Simulation summary

Crystal; Symmetry; Theory; Result
CoNiPd14; Amm2; r2SCAN; "site moments (Co) 2.37 μB; site moments (Ni) 1.22 μB"
Ti6MoRu; #139; r2SCAN; largest spin moment within a sphere 0.83 μB
Cs2GeO2S; #12; r²SCAN+rVV10 shifted to the HSE06 gap; "refractive index at long wavelengths 1.78; electronic permittivity 3.17; refractive index at 589 nm 1.81; birefringence at long wavelengths 0.134; birefringence at 589 nm 0.151; Abbe number 31"
Na3PaS4; #13; r2SCAN; distance to the next valence band 0.00 eV
BaMgAg2Zn; #44; r2SCAN; "colour CIELAB (L*) 86; colour CIELAB (a*) -3; colour CIELAB (b*) 6; colour CIELAB (C*) 7"
double perovskite LiSr2ReO6; #87; r2SCAN; "mean Bader basin volume (Li) 2.9 Å³; mean Bader basin volume (Sr) 15.8 Å³; mean Bader basin volume (Re) 8.3 Å³; mean Bader basin volume (O) 13.1 Å³"
Ga3Sn4; #12; r2SCAN; "states at the Fermi level per eV per atom of its element (Ga 4s) 0.073; states at the Fermi level per eV per atom of its element (Ga 4p) 0.29; states at the Fermi level per eV per atom of its element (Sn 5s) 0.058; states at the Fermi level per eV per atom of its element (Sn 5p) 0.44"
SnGe2O6; #15; r2SCAN; "shear modulus 50.4 GPa; Young's modulus 124 GPa; Poisson ratio 0.23; density 5.00 g/cm³; hydrostatic bulk modulus 77.0 GPa; universal anisotropy index 0.30"